Calculated properties

| crystal | space group | case | functional | remark | E_f [eV] |
|---|---|---|---|---|---|
| defect chalcopyrite zinc indium selenide | - | neutral In monovacancy (site 2 of 2), biaxially strained by -1% in the (001) plane, supercell of 35 atoms, pure-element chemical potentials | PBEsol+D3(BJ) | doubtful: it includes the strain energy of another functional's geometry | 3.55 |
| AlB2P3 | No. 36 | neutral B monovacancy, relative to the pure elements, supercell of 72 atoms | GGA-PBE | doubtful | 3.34 |
| KCaCO3F | No. 187 | neutral O monovacancy, relative to the pure elements, supercell of 28 atoms | MACE-MPA-0 (machine-learned potential) | - | 4.44 |
| Mn2CoAl | No. 216 | neutral Al-on-Co antisite, relative to the pure elements, supercell of 32 atoms | MACE-MPA-0+D3(BJ) (machine-learned potential) | - | 0.50 |
| ordered GaSe0.75S0.25 | No. 156 | neutral native S interstitial, biaxially strained by -2.4% in the (0001) plane, supercell of 32 atoms, pure-element chemical potentials | PBE+D4 | doubtful: it includes the strain energy of another functional's geometry | 1.43 |
| Cu2CdO4 | No. 141 | neutral Cu monovacancy, relative to the pure elements, supercell of 28 atoms | SevenNet-0 (machine-learned potential) | - | 3.84 |
| Lu2CdS4 | I41/amd | neutral S-on-Cd antisite, 28-atom cell, from the pure elements | PET-MAD-S 1.6 (machine-learned potential) | - | 3.63 |
| Ta2O5 | Cmmm | neutral H interstitial, 28-atom cell, Ta-rich | GGA-PBE | doubtful: it includes the strain energy of another functional's geometry | 0.41 |
| ordered Sn0.4Si0.6C | No. 160 | neutral Si monovacancy (site 3 of 3), relative to the pure elements, supercell of 30 atoms | PET-OMat-S (machine-learned potential) | - | 6.52 |
| Li2PbGeS4 | No. 121 | neutral Pb monovacancy, relative to the pure elements, supercell of 32 atoms | r²SCAN | - | 3.95 |
| InAl2P2As | No. 156 | neutral P monovacancy (next to 3 Al and 1 In), relative to the pure elements, supercell of 24 atoms | GGA-PBE | doubtful: it includes the strain energy of another functional's geometry | 2.98 |
| ZrNbCN | No. 123 | neutral C monovacancy, relative to the pure elements, supercell of 32 atoms | GGA-PBE | - | 0.78 |
| Ge13Si | No. 160 | neutral Ge monovacancy (site 10 of 13), Ge-rich environment, 42 atoms per supercell | LDA | doubtful: it includes the strain energy of another functional's geometry | 2.47 |
| ordered Ta0.5Nb0.5P | No. 8 | neutral interstitial H, relative to the pure elements, supercell of 24 atoms | PET-MAD-S 1.6+D3(BJ) (machine-learned potential) | - | 0.08 |
| gamma-germanium nitride | No. 227 | neutral interstitial Li, N-rich environment, 28 atoms per supercell | GGA-PBE | doubtful: it includes the strain energy of another functional's geometry | 2.82 |
| W4Se7Te | P3m1 | neutral W vacancy (site 3 of 4), 36-atom cell, from the pure elements | SevenNet-l3i5 (machine-learned potential) | doubtful: it includes the strain energy of another functional's geometry | 2.85 |
| ordered Sc0.25In0.75N | No. 221 | neutral Sc monovacancy, relative to the pure elements, supercell of 32 atoms | GGA-PBEsol | doubtful | 8.76 |
| HfZr5N6 | No. 10 | neutral N monovacancy (site 2 of 4), relative to the pure elements, supercell of 24 atoms | MACE-MPA-0 (machine-learned potential) | - | 3.16 |
| In2Ga3P2As3 | Cm | neutral P-on-Ga antisite (next to 1 As and 3 P), 30-atom cell, from the pure elements | GGA-PBE | doubtful: it includes the strain energy of another functional's geometry | 2.26 |
| GeSi5 | No. 164 | neutral Ge-on-Si antisite (site 1 of 5), Ge-rich environment, 48 atoms per supercell | PBE+D2 | doubtful: it includes the strain energy of another functional's geometry | 0.02 |
| Hf2CuAl3 | No. 166 | neutral Al-on-Cu antisite, relative to the pure elements, supercell of 24 atoms | PET-OMat-S (machine-learned potential) | - | -0.12 |
| InGa5N6 | P3m1 | neutral N vacancy (site 5 of 6), 36-atom cell, from the pure elements | LDA | doubtful: it includes the strain energy of another functional's geometry | 4.10 |
| RuCoNi2Ge4 | Pm | neutral Co vacancy (site 2 of 2), 32-atom cell, from the pure elements | PET-OMat-S (machine-learned potential) | - | 0.93 |
| NaInSe2 | No. 166 | neutral Na-on-In antisite, relative to the pure elements, supercell of 28 atoms | PET-OMat-S (machine-learned potential) | - | 1.04 |
| HfTaSe4 | No. 164 | neutral Hf monovacancy, relative to the pure elements, supercell of 24 atoms | optB88-vdW | - | 6.62 |
| skutterudite iridium triantimonide | - | neutral Sb monovacancy, Sb-rich environment, 32 atoms per supercell | PET-MAD-S 1.6 (machine-learned potential) | - | 3.49 |
| VTaNbC3 | P3m1 | neutral V vacancy, 24-atom cell, from the pure elements | r²SCAN | - | 4.42 |
| Mg2CdZn3Te6 | P3m1 | neutral O interstitial, 36-atom cell, from the pure elements | GGA-PBEsol | doubtful | -1.71 |
| ordered CdS0.5Se0.5 | No. 115 | neutral Cd monovacancy, relative to the pure elements, supercell of 32 atoms | PET-OMat-S (machine-learned potential) | - | 3.55 |
| HfSnGe2O8 | No. 5 | neutral Ge monovacancy (site 1 of 2), relative to the pure elements, supercell of 24 atoms | GGA-PBE | doubtful: it includes the strain energy of another functional's geometry | 9.83 |
| lithium hexafluoroferrate | No. 162 | neutral Li monovacancy (site 1 of 2), relative to the pure elements, supercell of 30 atoms | LDA | - | 5.29 |
| Ga7Te10 | No. 155 | neutral Te monovacancy (site 1 of 5), Te-rich environment, 34 atoms per supercell | optB88-vdW | doubtful: it includes the strain energy of another functional's geometry | 1.78 |